DFT results

crystal & space group & case & theory & remark & result \\
\hline
α-quartz SiO2 & P3221 & P on Si's site next to P on Si's site, net spin 0 μB at charge +2 and 1 μB at charge +1 & HISS + one-dimensional multiphonon theory with HSE06 coupling & one charge is never the lowest (negative U); the pair isn't bound at some charges; one vibration describes it poorly; from an extrapolated curve; near or past the s-wave limit, so it only shows fast capture; such values missed their lab check badly, and real capture can be far faster & direct non-radiative multiphonon capture cross-section for electrons at room temperature, defect initially in charge state +2 1.3e-12 cm² \\
4H-SiC & - & N$_{\mathrm{C}}$-N$_{\mathrm{i}}$ complex, quasi-cubic C site, spin moment 0 μB in charge state +2 and 1 μB in charge state +1 & DD-r2SCAN + one-dimensional multiphonon theory with HSE06 coupling & the pair isn't bound at some charges; such values missed their lab check badly, and real capture can be far faster & direct nonradiative multiphonon hole capture cross section at room temperature, initial charge state +1 6.4e-18 cm² \\
β-Ga$_2$O$_3$ & C2/m & Li$_{\mathrm{Ga}}$-V$_{\mathrm{O}}$ complex, CN(Ga site) = 4 O at 1.84 Å on average, CN(O site) = 3 Ga at 1.91 Å on average, total moment 2 μ_B in the +2 charge state and 1 μ_B in the +1 charge state & HISS + one-dimensional multiphonon theory with HSE06 coupling & the host also self-traps holes; the repulsion is overstated; such values missed their lab check badly, and real capture can be far faster & direct nonradiative multiphonon hole capture cross section at room temperature, initial charge state +1 6.6e-20 cm² \\
wurtzite BeO & - & F$_{\mathrm{O}}$, total spin moment of 1 μB in the 0 charge state and 0 μB in the -1 charge state & HSE06 + one-dimensional multiphonon theory & one charge is never the lowest (negative U); near or past the s-wave limit, so it only shows fast capture; such values missed their lab check badly, and real capture can be far faster & direct non-radiative multiphonon capture cross-section for electrons at room temperature, defect initially in charge state 0 1.4e-13 cm²; direct non-radiative multiphonon capture cross-section for electrons at 150 K, defect initially in charge state 0 2.1e-13 cm²; direct non-radiative multiphonon capture cross-section for electrons at 450 K, defect initially in charge state 0 1.1e-13 cm²; electron capture coefficient C$_n$ at room temperature by direct multiphonon capture, initial charge state 0 2.2e-06 cm³/s; activation energy of the electron capture cross-section near 300 K, charge state 0 -0.02 eV \\
anatase (TiO$_2$) & - & Mn$_{\mathrm{Ti}}$, total spin moment of 2 μB in the +1 charge state and 3 μB in the 0 charge state & HISS + one-dimensional multiphonon theory with HSE06 coupling & the same atoms are lower as another defect; the spin is unsure; may be a broken-symmetry spin state; the host also self-traps holes; such values missed their lab check badly, and real capture can be far faster & direct nonradiative multiphonon hole capture cross section at room temperature, initial charge state 0 6.7e-15 cm² \\
MgO & Fm-3m & vacancy of Mg, net spin 1 μB at charge -1 and 0 μB at charge -2 & DD-r2SCAN + one-dimensional multiphonon theory with HSE06 coupling & from an extrapolated curve; near or past the s-wave limit, so it only shows fast capture; such values missed their lab check badly, and real capture can be far faster & direct nonradiative multiphonon hole capture cross section at room temperature, initial charge state -2 4.1e-14 cm² \\
wurtzite GaN & P63mc & As on N's site next to F on N's site, net spin 1 μB at charge +1 and 0 μB at charge 0 & HISS + one-dimensional multiphonon theory with HSE06 coupling & one charge is never the lowest (negative U); from an extrapolated curve; such values missed their lab check badly, and real capture can be far faster & direct nonradiative multiphonon hole capture cross section at room temperature, initial charge state 0 3.6e-20 cm² \\
o-HfO$_2$ & Pca2$_1$ & O$_{\mathrm{i}}$, total spin moment of 1 μB in the +1 charge state and 0 μB in the 0 charge state & DD-r2SCAN + one-dimensional multiphonon theory with HSE06 coupling & one charge is never the lowest (negative U); the carrier changes its orbital on the way; from an extrapolated curve; such values missed their lab check badly, and real capture can be far faster & direct nonradiative multiphonon hole capture cross section at room temperature, initial charge state 0 9.5e-16 cm² \\